formula, space group, method, bulk modulus [GPa]
PdIn2, #140, HSE06, 83
Ta3Si4Ge2, #5, PET-OMAD-S (machine-learned potential), 173